the splitting of surface-bound HI into hydrogen and iodine adatoms on the (111) face of iridium already carrying 2.9 PF3 per square nanometer (surface cell area 1.03 nm²) was studied in harmonic transition-state theory on r²SCAN+rVV10//rev-vdW-DF2 (remark: the same calculation in rev-vdW-DF2 missed its lab check on clean surfaces' barriers; any barrier to entering the layer is left out; the saddle is mainly another motion than the bond's breaking), where its log10(reaction probability per collision from the gas) at 300 °C, site blocking by the layer ignored equals 0.0.
Within harmonic transition-state theory on RPBE//rev-vdW-DF2, the reaction CH3CH(CH3)OH* → CH3CH(CH3)O* + H* on Ru(0001) precovered with 9.8 CO per nm² (1.02 nm² cell) (remark: the barrier may be too high, as the path starts above the reactants' lowest state; any barrier to entering the layer is left out; may be too fast, as any rise to the separated fragments isn't counted) is found to have a log10(reaction probability per collision from the gas) at 300 °C, site blocking by the layer ignored of -20.0.
bond cleavage in CH3CH(CH3)OH* yielding CH3CH(CH2)OH* and H* on the (111) facet of Rh after preadsorption of 1.9 C5H4Et per nm² (surface cell area 1.57 nm²) was studied in harmonic transition-state theory on r²SCAN+rVV10//rev-vdW-DF2 (remark: the same calculation in rev-vdW-DF2 missed its lab check on clean surfaces' barriers; any barrier to entering the layer is left out; the slab's lower magnetic state isn't used; may be too fast, as any rise to the separated fragments isn't counted), where its log10(reaction probability per collision from the gas) at 300 °C, site blocking by the layer ignored equals -2.6.
the reaction MoCp(CO)2(NO)* → MoCp(CO)2* + NO* on Mo(321) precovered with 10.8 NH per nm² (surface cell area 1.67 nm²) was studied in harmonic transition-state theory on optB88-vdW//rev-vdW-DF2 (remark: the same calculation in rev-vdW-DF2 missed its lab check on clean surfaces' barriers; the barrier may be far too high, as the path may not begin at the reactant's lowest pose; only an estimate, as no saddle converged; may be too fast, as any rise to the separated fragments isn't counted), where its log10(reaction probability per collision from the gas) at 300 °C, site blocking by the layer ignored equals -4.1.